Computed values

ordered AlGaMg0.5Zn0.5O4 in Imm2 | DFT-PBEsol (remark: doubtful) | direction-averaged hole mass mh (harmonic mean): 2.011 m0
ordered In0.5Ga0.5N(010) slab in Pmc21, 11.7 Å thick layer | DFT-PBEsol | surface energy σ: 1.55 J m⁻²
WSeTe in P63mc, nanosheet, layer count 1 | DFT (LDA) (remark: doubtful) | EA: 4.26 eV
NiMnF4 in Cmmm, neutral vacant manganese site, 24-atom host supercell | DFT-PBEsol | mean radial displacement of the defect's first coordination shell (positive outward): 0.128 angstrom | largest displacement of a host atom: 0.205 angstrom
ordered ScSbSe0.5Te2.5 in Cm, nanosheet, layer count 1 | PBE+D3(BJ) (remark: doubtful) | EA: 4.71 eV
BeNaAs in P63/mmc, iron substituting for beryllium, 1/8 substitution | DFT-HSE06 | calculated width of the largest electronic gap close to EF: 1.312 eV | calculated highest occupied to lowest unoccupied eigenvalue gap: 1.312 eV | net magnetic moment of the simulation cell (spin only): 4 μ_B | maximum atom-resolved spin moment: 3.392 μ_B
CuCdSe2 in R3m, chlorine substituting for selenium (next to 1 Cd and 3 Cu), 12.5% Cl doping | DFT-PBEsol | cell length a: 4.051 angstrom | c-axis lattice parameter: 20.14 angstrom | average distance from the impurity site to the 4 nearest atoms: 2.583 angstrom | volume change per atom: 1.254 %
copper(I) gallium oxide, fluorine substituting for oxygen (site 3 of 4) in a sheet, 25% F doping | DFT-PBEsol (remark: doubtful) | WF: 4.85 eV
ordered Zn0.75Cd0.25S0.75Se0.25 in Amm2 | DFT-r2SCAN | direction-averaged hole mass mh (harmonic mean): 0.401 m0 | G_VRH: 27.31 GPa | Young's modulus (Voigt–Reuss–Hill average): 72.32 GPa | Γ-point frequency of the computational cell's topmost phonon branch: 313.5 cm-1 | mixing energy relative to Zn4S3Se and Cd4S3Se in the Amm2 structure: 36.07 meV/atom | ν_VRH: 0.324
TiSiO4 in Cmmm, neutral Si vacancy, 24-atom cell | DFT-PBEsol (remark: doubtful: the moment doesn't fit the electron count, so bands are partly filled on this k-mesh) | net magnetic moment of the simulation cell (spin only): 3.659 μ_B | maximum atom-resolved spin moment: 0.752 μ_B
Zn3S2Se in P3m1 | DFT-HSE06 | calculated band gap Eg: 2.81 eV
VTiSiGe in Cm | PET-OMat-S (machine-learned potential) | G_VRH: 59.09 GPa | Young's modulus (Voigt–Reuss–Hill average): 155.0 GPa | Γ-point frequency of the computational cell's topmost phonon branch: 402.7 cm-1 | mixing energy relative to TiVGe2 and TiVSi2 in the Pmm2 structure: 11.32 meV/atom | ν_VRH: 0.311 | longitudinal wave speed cL in a polycrystal: 6.204 km s⁻¹